| crystal | space group | system | method | remark | result |
|---|---|---|---|---|---|
| unpassivated Ag(111) surface | - | reaction H2O → OH* + H* (dissociative adsorption), cell cross-section 1.15 nm² parallel to the surface | transition-state theory on r2SCAN+rVV10 | this method missed its lab check on barriers | log10 of the reaction rate per free site in s⁻¹ from the gas at 1 Torr and 100 °C -12.3; log10 of the reaction rate per free site in s⁻¹ from the gas at 1 Torr and 200 °C -9.1; log10 of the reaction rate per free site in s⁻¹ from the gas at 1 Torr and 300 °C -6.9; log10 of the reaction rate per free site in s⁻¹ from the gas at 1 Torr and 400 °C -5.3; log10(k/s⁻¹) from the adsorbed state at 100 °C -7.7; log10(k/s⁻¹) from the adsorbed state at 200 °C -3.6 |
| molybdenum atom replacing aluminum at the Σ3 [11̄0](111) symmetric tilt grain boundary in RhAl of CsCl type | - | substituted for the most compressed Al atom, one solute atom per 0.61 nm² of grain boundary | r²SCAN | not checked against measurements | segregation energy relative to a substitutional site in bulk RhAl (negative = favorable segregation) -0.27 eV |
| SiO₂/GaN structure with polar interfaces | - | O atom (bonded to 2 Si at 1.72 to 1.80 Å and 1 Ga at 1.96 Å; 0.8 Å from the defect's centre; 1.4 Å into the amorphous SiO2 from the interface at the N face (000-1) of GaN) at an O vacancy (charge +2; 1.7 Å into the amorphous SiO2 from the interface at the N face (000-1) of GaN) in a stack | HSE | one small model of the interface; atoms move off their sites | ground-state intrinsic atomic orbital (IAO) charge on the oxygen atom -0.80 e |
| metathesis reaction SiH₂I₂ + SiCl(CH₃)₃ → SiHClI₂ + SiH(CH₃)₃ in the gas phase | - | - | transition-state theory with Eckart tunneling on PBE0-D3(BJ)//ωB97X-D3(BJ) | not checked against measurements | log10 of the high-pressure-limit rate constant (cm³ molecule⁻¹ s⁻¹) at 100 °C -37.7; log10 of the high-pressure-limit rate constant (cm³ molecule⁻¹ s⁻¹) at 200 °C -33.0; log10 of the high-pressure-limit rate constant (cm³ molecule⁻¹ s⁻¹) at 300 °C -29.9; log10 of the high-pressure-limit rate constant (cm³ molecule⁻¹ s⁻¹) at 400 °C -27.7 |
| hydroxylated monoclinic HfO2(-111), with 2.3 terminal OH and 2.3 bridging OH per nm² | - | band of the rock of CH3 bonded to C (mixed with the twist of CH2 bonded to Al and C; the higher in wavenumber of 2 such; one mode per cell) at the reacting site after the step O-H* + AlEt3 → O-AlEt2* + C2H6, 1.3 nm² cell | GGA-PBEsol | not checked against measurements; the product may have lower forms; rough, from few k-points | integrated IR absorption intensity per cell, summed over both in-plane polarisations 8.3 km/mol |
| Ge(100)-(2×1), with one H on each dimer atom, after adsorbing 12.5 O per nm² | - | reaction H2O(g) → O(surface) + H2(g), 1.28 nm² cell | (RPA+rSE)@PBEsol//r2SCAN+rVV10 | r2SCAN+rVV10 missed its lab check on metals; a rebuilt layer, which a real surface needn't reach | coverage-averaged reaction energy, 0 → this coverage -0.48 eV |
| a shorted capacitor of polar (Pca21) Hf0.5Zr0.5O2 (001) between Mo(110) electrodes | - | 8 cation planes thick, ordered alloy, bcc Mo strained to fit the film, abrupt single-domain model, polarization counted from cubic fluorite, polarized from bottom to top, with one added H atom between cation planes 1 and 2 from the bottom, one per 79 Å², neutral cell | r2SCAN+rVV10 | not checked against measurements | d(H–Zr) from the added H to the nearest Zr, relaxed 2.40 angstrom; d(H–O) from the added H to the nearest O, relaxed 0.99 angstrom; d(H–Hf) from the added H to the nearest Hf, relaxed 2.45 angstrom |
| single W vacancy on WSi₂(103) (C11b phase, Si/W termination) | - | ideal, unreconstructed surface | r²SCAN | not checked against measurements; uses lower magnetic states in which it wasn't relaxed; this ideal face wouldn't be stable in equilibrium; may not be converged with the cell's size | 300 °C effective formation energy referred to the bulk crystal at stoichiometry -0.82 eV |
| ZnGaInO₄ | P2/m, monoclinic | Li_Zn-Ga_Zn, Ga and Zn ordered in rows, charge +1, spin 1/2, about C1 symmetry, nucleus: Li with 4 O at 1.92 to 2.03 Å, part of the defect, 2.01 Å from the atom with the most spin | DD-PBE0 on HSE06 geometries | - | ⁷Li isotropic hyperfine coupling constant -3.16 MHz; ⁷Li dipolar hyperfine coupling T (A∥ = a_iso + 2T) 2.63 MHz; ⁷Li quadrupolar coupling constant C_Q -0.14 MHz; spin-up minus spin-down electron count in the atom's Voronoi cell -0.004 electrons |
| water-induced Si–O bond scission in aqueous Si(OSiH₃)(OH)₂-OSiH₃ (a molecular model of SiO₂) | - | 6 additional explicit water molecules, pure water, associative mechanism | ωB97M-V/SMD//B3LYP-D4 | this method missed its lab check | electronic energy of the pre-reaction complex with respect to the separated reactants -55.3 kJ mol⁻¹; electronic energy change from the isolated reactants to the first TS (silicon–oxygen bond formation and hydrogen transfer) 3.4 kJ mol⁻¹; ΔE_elec of the first intermediate (adduct) vs. separated reactants -2.9 kJ mol⁻¹; TS2 electronic energy (H transfer, vs. free reactants) 7.5 kJ mol⁻¹; relative electronic energy of the second intermediate (adduct, separated reactants set to zero) 3.6 kJ mol⁻¹; ΔE(TS3, Si–O cleavage) relative to isolated reactants 5.3 kJ mol⁻¹ |
| amorphous TeO₂ network | - | reaction Te-O + NH3 → Te-NH2 + H-O of one molecule with one Te-O bond, scission of one 2.12 Å bond chosen for its low-energy product, with 4 O around the attacked tellurium and 2 Te subtending 141° at the leaving oxygen | transition-state theory on r2SCAN+rVV10 | not checked against measurements; a learned potential made the glass; other bonds change too; the highest of 2 saddles; rough, as the saddle's unstable mode wasn't resolved; no tunnelling or back reaction | log10 of the frequency factor in s⁻¹ at 900 °C, zero-point term included 12.7 |
| Au on Si's site with added H near the HfO₂/SiO₂/Si₀.₇₅Ge₀.₂₅(001) interface, with Si₀.₇₅Ge₀.₂₅ strained to Si | - | 3.0 Å inside Si₀.₇₅Ge₀.₂₅ from interface 1, the top Si₀.₇₅Ge₀.₂₅ (001) surface capped by SiO₂ | r²SCAN | one site in one model; one charge is only metastable; not checked against measurements | (+1/0) charge transition level above the VBM of Si₀.₇₅Ge₀.₂₅ -0.29 eV; (-1/-2) charge transition level above the VBM of Si₀.₇₅Ge₀.₂₅ 0.63 eV |
| alpha-cristobalite SiO₂ (101) surface carrying 4.9 × 10¹⁴ single silanols/cm² | - | band of the O-H stretch of OH bonded to Al and Hf (one mode per cell) at the reacting site after the step Hf-O-H* + AlMe3 → Hf-O-AlMe2* + CH4 (earlier: HfCl4 binds at O-H and loses Cl as HCl, then H2O replaces the grafted group's Cl with OH, releasing HCl (three times)), cell covering 1.6 square nanometres | r2SCAN+rVV10 | the product may have lower forms | mean internuclear distance r of the bonds taking part in the stretch 0.958 angstrom; bond-parallel Cartesian force constant k_∥ between the two bonded atoms 51.0 eV/Å² |
| diamond cubic Si | - | Te_Si-Bi_Si, charge 0, spin 1/2, about C3v symmetry, nucleus: Si with 4 Si at 2.35 to 2.36 Å, 3.87 Å from the atom with the most spin, mean of 3 alike | HSE | probably depends on the cell's size | spin-up minus spin-down electron count in the atom's Voronoi cell 0.011 electrons; l = 0 projected spin population in the atom's PAW sphere 0.001 electrons; net p-electron spin within the atom's projector augmented-wave sphere 0.001 electrons; d-projected spin magnetization within the atom's PAW sphere 0.001 electrons |
| amorphous In-Zn-O with In:Zn = 2:1 | - | O atom (bonded to 4 In; 2.81 Å from the defect) at an O vacancy (charge 0; the missing O was bonded to 3 In; nearest metals In at 1.3 Å, In at 1.7 Å, In at 3.4 Å, Zn at 3.5 Å and In at 3.5 Å) | HSE06 on r2SCAN geometries | such values missed their lab check; a learned potential made the glass; the structure isn't a minimum in HSE06; it may ionize in a larger cell; includes a lasting rearrangement of the glass | electric quadrupole coupling constant C_Q of the O-17 nucleus 3.15 MHz |
| Mo(110) (clean surface) | - | C atom (bonded to 3 H and N; one of 3 alike) of intact adsorbed AlH3(NMe3), coverage = 0.89/nm2 | PBEsol ΔSCF on r2SCAN+rVV10 geometries | its lab check passed, but had no case like this; at best metastable, as a reacted form is lower; the hole is probably overscreened in this small cell; a charge-transfer final state, so the main line may lie higher | C 1s BE (vs. E_F, one-point calibration to experiment) 287.39 eV |
| elementary step CH₃CCH* + * → CH₂CCH* + H* on Ni₂Al₃(101̄1) with Al termination | - | - | rev-vdW-DF2 | this method missed its lab check | reaction barrier measured from the adsorbed reactant 1.13 eV; TS energy vs. gas-phase reactant -1.54 eV |
| gaseous SbCl2(OtBu) | - | name: (tert-butoxo)dichloroantimony | ωB97M-V//ωB97X-D3(BJ) | - | antimony 5p content of the orbital containing the added electron in the relaxed negative ion 77 %; chlorine 3p content of the orbital containing the added electron in the relaxed negative ion 14 %; root-mean-square (RMS) radius of the orbital occupied by the extra electron in the geometry-optimized anion 1.9 angstrom |
| Si-Si bond of SiH(OH)-Si on an edge of an H-terminated ten-atom silicon cluster (a (100) surface model), oxidized by H₂O₂ in the presence of HCl in water | - | 1 mol dm⁻³ preassociated etchant, 3 further water molecules treated explicitly, oxidation in more than one elementary step | ωB97M-V/C-PCM//B3LYP-D4 | this method missed its lab check; the change with temperature is unreliable | log₁₀(k_TST/s⁻¹) per bond (80 °C, [preassociated etchant] = 1 M) -4.8 |
| Si–O bond cleavage in SiF₃-OPO(OH)₂ (a cluster model of phosphosilicate glass) by H₃PO₄ in aqueous solution | - | 3 additional explicit water molecules, 1 M etchant, associative mechanism | ωB97M-V/C-PCM//B3LYP-D4 | this method missed its lab check; the change with temperature is unreliable | decadic logarithm of the Eyring–Polanyi rate per bond in s⁻¹ at 80 °C with etchant at 1 mol dm⁻³ 6.3; decadic logarithm of the Eyring–Polanyi rate per bond in s⁻¹ at 160 °C with etchant at 1 mol dm⁻³ 7.6 |
| Ru(0001) (clean surface) | - | P atom (bonded to 3 O and C) of intact adsorbed BuPO3H2, coverage = 0.63/nm2 | r2SCAN on r2SCAN+rVV10 geometries | - | ground-state q_Bader(P) 3.46 e; q_Bader(P) with the core hole (hole charge included) 2.74 e; adsorbate Bader electron gain in the core-hole state (overstates charge transfer) 0.41 |
| 4H-SiC | - | Mg_Si-C_Si, 4H polytype, charge -2, on the Si site with 4 C at 1.88 to 1.89 Å, atom: C with 4 C at 1.59 to 1.71 Å, part of the defect | PBEsol ΔSCF on r2SCAN geometries | such values missed their lab check | C 1s core-level shift with respect to the site-averaged pristine bulk value 2.36 eV |
| rutile GeO₂ | - | point defect Mo_Ge, charge +1, spin 1/2, about D2h symmetry, nucleus: Mo with 6 O at 1.92 to 1.94 Å, part of the defect and with the most spin | HSE | not checked against measurements; the sign means little, as η is near 1 | ⁹⁵Mo nuclear quadrupole coupling constant -6.76 MHz; EFG asymmetry parameter η 0.96 |
| 2×1 Si₀.₇₅Ge₀.₂₅(001) with an adlayer of hydrogen everywhere but the reacting site | - | band of the Si-Si stretch of SiH3 bonded to Si (mixed with the motion of the slab's own bonds; 2 modes per cell) at the reacting site after the step Si2H6(g) → SiH3* + SiH3* (at the two atoms of one dimer (bare Si and bare Si)), cell covering 2.4 square nanometres | rev-vdW-DF2 | not checked against measurements; the product may have lower forms | integrated IR absorption intensity per cell, polarised along the surface normal 0.0 km/mol |